Simulation summary

We ran r2SCAN meta-GGA on the (111) surface of ReMnB4 in Pmmn and found that its surface energy is 3.2 J/m2. When the (301) surface of Zr2TiN4 in Pnma is calculated with r2SCAN meta-GGA (remark: may be polar), the surface energy is 1.6 J/m2.